Crystal & Symmetry & Functional & L* & CIELAB a* & b* value & Chroma C* \\
\hline
Ni3Cu & P4/mmm & r2SCAN & 85 & 2 & 1 & 2 \\
Ca2Ge3 & No. 63 & r2SCAN & 71 & 1 & 2 & 2 \\
K6PtAs2 & R-3m & r²SCAN+rVV10 & 62 & -9 & -4 & 10 \\
Pt3Ge & No. 63 & r2SCAN & 80 & 0.00 & 4 & 4 \\
Zr6Zn5In & No. 71 & r2SCAN & 79 & 0.00 & 1 & 1 \\
TiRhZn2 & F-43m & r2SCAN & 78 & 2 & -3 & 3 \\
Hf4GeSe5 & No. 12 & r2SCAN & 66 & 3 & 0.00 & 3 \\
Ti2BiS & R-3m & r2SCAN & 77 & 4 & -2 & 4 \\
Mg6RhBi2 & No. 71 & r²SCAN+rVV10 & 73 & -6 & -7 & 9 \\
Sc8Te4Se3S & No. 166 & r2SCAN & 64 & 5 & 15 & 16 \\
LaRhSe & No. 156 & r2SCAN & 74 & 1 & 9 & 9 \\
Mg2Pd4Pt2P & No. 139 & r2SCAN & 78 & 5 & 4 & 6 \\
NaPd4P2 & Cmmm & r2SCAN & 79 & 0.00 & 2 & 2 \\
SrAu2ZnIn & No. 119 & r2SCAN & 87 & 0.00 & 5 & 5 \\
Sc4AuSnO & Cmcm & r2SCAN & 75 & 1 & 5 & 5 \\
YbB2O4 & No. 60 & r2SCAN & 35 & 0.00 & -4 & 4 \\
VMnCo2 & No. 123 & r2SCAN & 83 & -1 & 0.00 & 1 \\
Ca4Te3 & No. 166 & r²SCAN+rVV10 & 55 & -7 & 8 & 11 \\
TaRh2Ir8 & No. 12 & r2SCAN & 88 & 1 & 2 & 2 \\
NbPd6Cu5 & No. 65 & r2SCAN & 85 & -2 & 2 & 3 \\
Sr4Ag3Ga & No. 25 & r2SCAN & 81 & -3 & 9 & 9 \\
Ba3AlGe3 & No. 44 & r2SCAN & 69 & -1 & -4 & 4 \\
LaY2Sb3 & Immm & r²SCAN+rVV10 & 68 & 0.00 & 1 & 1 \\
HfZrNiP & P21/m & r2SCAN & 71 & 4 & 0.00 & 4 \\